DFT results

1. amorphous SiO2 with 4.1 OH per nm², carrying the product of O-H* + Ru(EtCp)(NC4H4) → O-Ru(EtCp)* + pyrrole, reaction Ru(EtCp)* + H2 → RuH* + EtCpH, 1.45 nm² cell: rev-vdW-DF2//r2SCAN+rVV10 (remark: not checked against measurements; one patch of a glass that a learned potential made; the precursor's own reaction is doubtful; the reference surface relaxed to a lower form; the slab has a lower form) reaction energy (from the separated reactants to the separated products) 4.16 eV, reaction energy (from the separated reactants to the separated products, with the surface annealed) 3.08 eV
2. Co(0001) + 1 ML H (fcc) vs. a-SiO2, 4.1 OH/nm², initial uptake of Mo(CO)6 with no inhibitor, precursor partial pressure 10 Pa: transition-state theory on rev-vdW-DF2//r2SCAN+rVV10 (no better than guessing on published processes) (remark: this method missed its lab check on sticking probabilities; first steps on ideal surfaces, not a film's selectivity; one patch of a glass that a learned potential made; the limits are for a further step that takes 1 s or no time; the slab has a lower form; this approach missed its lab check on selectivity) lower limit of log10 of the uptake rate on H-covered Co over that on SiO2 (150 °C) -9.1, lower limit of log10 of the uptake rate on H-covered Co over that on SiO2 (250 °C) -9.9, lower limit of log10 of the uptake rate on H-covered Co over that on SiO2 (350 °C) -10.5, upper limit of log10 of the uptake rate on H-covered Co over that on SiO2 (150 °C) -5.4, upper limit of log10 of the uptake rate on H-covered Co over that on SiO2 (250 °C) -4.4, upper limit of log10 of the uptake rate on H-covered Co over that on SiO2 (350 °C) -3.7
3. (2×2)-O/Ru(0001) with 1/4 ML of O at hcp sites, MoO2Cl2 adsorbed on a full inhibitor layer of aniline (bound by aniline → C6H6N* + ½ H2; 4.0 per nm²), less one molecule per cell,, in-plane cell area 1.76 nm²: optB88-vdW//r2SCAN+rVV10 (remark: not checked against measurements) molecular adsorption energy (negative if bound) -1.74 eV
4. bare NiSi(010), in the setting Pnma, whose b is the shortest axis, reaction MoO2Cl2 → MoOCl2* + O* at a full inhibitor layer of (dimethylamino)trimethylsilane (bound by SiMe3(NMe2) → SiC5H14N* + ½ H2; 0.9 per nm²), 1.13 nm² cell: optB88-vdW//r2SCAN+rVV10 (remark: not checked against measurements; the slab has a lower form) reaction energy (from the separated reactants to the adsorbed products) -2.76 eV
5. bare Cu(111), reaction MoO2(acac)2 → C10H13MoO6* + H* (by C-H scission; MoO2(acac)2 = bis(acetylacetonato)dioxomolybdenum), 1.48 nm² cell: optB88-vdW//r2SCAN+rVV10 (remark: not checked against measurements) reaction energy (from the separated reactants to the adsorbed products) -1.27 eV
6. clean (100) surface of TiN, reaction [C6H6N]* + GaCl3 → Cl* + [C6H6N]GaCl2 at a full inhibitor layer of aniline (bound by aniline → C6H6N* + ½ H2; 4.5 per nm²), in-plane cell area 1.78 nm²: optB88-vdW//r2SCAN+rVV10 (remark: not checked against measurements; an unconfirmed saddle) transition-state energy (relative to the separated reactants) 0.64 eV
7. wurtzite CoO(0001) with 5.7 bridging OH per nm² (a model of cobalt's native oxide), reaction MoO2Cl2 → MoO2Cl* + Cl* at a full inhibitor layer of 3-hexyne (bound by hexyne + H* → C6H11*; 2.8 per nm²), less one molecule per cell,, 1.40 nm² cell, gas at 10 Pa: transition-state theory on HSE06-D3(BJ)//r2SCAN+rVV10 (remark: not checked against measurements; a lower path may exist; a surface atom is drawn up, over an unknown barrier; from a constrained structure, not a true saddle; the rate leaves out the wait in a deeper state, so may be far too fast; the reference layer relaxed to a lower form; the top may be a constrained point on the way into the layer; with estimated vibrations) log10 of the rate constant of the reaction from the adsorbed state in s⁻¹ (400 °C) 0.2
8. amorphous HfO2 with 6.7 OH per nm², reaction [C6H6N]* + LaCp3 → C5H5* + [C6H6N]La(C5H5)2 (LaCp3 = tris(cyclopentadienyl)lanthanum) at a full inhibitor layer of aniline (bound by aniline + OH* → C6H6N* + H2O; 4.2 per nm²), 1.19 nm² cell, gas at 10 Pa: transition-state theory on ωB97M-V//r2SCAN+rVV10 (remark: not checked against measurements; one patch of a glass that a learned potential made; with estimated vibrations) Arrhenius activation energy of desorption of the gaseous product (250 °C) 1.67 eV, log10 of the rate constant of desorption of the gaseous product in s⁻¹ (250 °C) 3.5
9. hydroxylated h-La2O3(0001) with 10.0 OH nm⁻², reaction O-H* + Hf(NMe2)4 → O-Hf(NMe2)3* + HNMe2 (Hf(NMe2)4 = tetrakis(dimethylamido)hafnium), in-plane cell area 1.20 nm²: HSE06-D3(BJ)//r2SCAN+rVV10 (remark: r2SCAN+rVV10 missed its lab check on barriers; a lower path may exist; includes a rearrangement of the surface; other bonds change too; the slab has a lower form; the surface has many forms, and lower ones may exist) activation barrier (from the adsorbed state) 0.32 eV
10. bare tungsten(110), reaction Hf(NMe2)4 → Hf(NMe2)3* + NMe2* (Hf(NMe2)4 = tetrakis(dimethylamido)hafnium) at a full inhibitor layer of tris(dimethylamino)(methyl)silane (bound by SiMe(NMe2)3 → SiC5H15N2* + C2H6N*; 1.3 per nm²), at a gas pressure of 10 Pa, in a 1.48 nm² simulation cell: transition-state theory on rev-vdW-DF2//r2SCAN+rVV10 (remark: not checked against measurements; the inhibitors move aside, over an unknown barrier; with estimated vibrations) log10 of the rate constant of the reaction from the adsorbed state in s⁻¹ (250 °C) -19.2
11. a-WO3 surface (4.1 OH nm⁻²) representing the native oxide of tungsten, reaction O-H* + Ru(tmm)(CO)3 → O-Ru(CO)3(tmm·H)* (Ru(tmm)(CO)3 = tricarbonyl(trimethylenemethane)ruthenium) at a full inhibitor layer of 3-hexyne (bound by hexyne + H* → C6H11*; 2.7 per nm²), less one molecule per cell,, in-plane cell area 1.46 nm²: optB88-vdW//r2SCAN+rVV10 (remark: not checked against measurements; one patch of a glass that a learned potential made) transition-state energy (relative to the separated reactants) 0.45 eV, activation barrier (from the adsorbed state) 1.35 eV, shift of the transition-state energy by the inhibitor (inhibited less uninhibited surface, each at its best site) 0.33 eV, reaction energy (from the separated reactants to the adsorbed products) -0.34 eV
12. bare platinum(111), methoxo(methyl)bis(methylcyclopentadienyl)hafnium adsorbed, in-plane cell area 1.07 nm²: rev-vdW-DF2//r2SCAN+rVV10 (remark: this method missed its lab check on desorption; its electronic state is in doubt) molecular adsorption energy (negative if bound) -1.74 eV
13. 4H-SiC(0001), with one OH on each top Si atom, bis(ethylbenzene)molybdenum adsorbed, 0.98 nm² cell: HSE06-D3(BJ)//r2SCAN+rVV10 (remark: not checked against measurements; an electron probably moves on adsorption; on the hexagonally stacked one of this polytype's two terraces) molecular adsorption energy (negative if bound) -0.95 eV
14. a-InGaZnO4 with a surface OH coverage of 6.9 per nm², reaction O-H* + Hf(MeCp)2Me(OMe) → O-Hf(MeCp)2Me* + MeOH (Hf(MeCp)2Me(OMe) = methoxo(methyl)bis(methylcyclopentadienyl)hafnium), in-plane cell area 1.16 nm²: rev-vdW-DF2//r2SCAN+rVV10 (remark: not checked against measurements; one patch of a glass that a learned potential made; the slab has a lower form) reaction energy (from the separated reactants to the adsorbed products) -1.55 eV, reaction energy (from the separated reactants to the separated products) -0.64 eV, desorption energy of the gaseous product 0.92 eV
15. amorphous MoO3 with 4.1 OH/nm² (model of the native oxide on Mo), reaction O-H* + Mo(PhEt)2 → O-Mo(PhEt)(PhEt·H)* (Mo(PhEt)2 = bis(ethylbenzene)molybdenum), in-plane cell area 1.46 nm²: HSE06-D3(BJ)//r2SCAN+rVV10 (remark: not checked against measurements; one patch of a glass that a learned potential made; other bonds change too) reaction energy (from the separated reactants to the adsorbed products) -1.51 eV
16. Si-OH/Ge-H-terminated Si0.5Ge0.5(100), every dimer having OH on its Si and H on its Ge, on alternate sides of the row, reaction O-[C3H9Si]* + HfCl4 → O-HfCl3* + [C3H9Si]Cl at a full inhibitor layer of (dimethylamino)trimethylsilane (bound by SiMe3(NMe2) + H* → SiC3H9* + C2H7N; 3.3 per nm²), at a gas pressure of 10 Pa, in a 1.22 nm² simulation cell: transition-state theory on r2SCAN+rVV10 (remark: not checked against measurements; a higher saddle may lie on the way; one random arrangement of the alloy; with estimated vibrations) log10 of the net rate per site in s⁻¹, ignoring competing reactions (150 °C) -28.0, log10 of the net rate per site in s⁻¹, ignoring competing reactions (250 °C) -22.7, log10 of the net rate per site in s⁻¹, ignoring competing reactions (350 °C) -19.1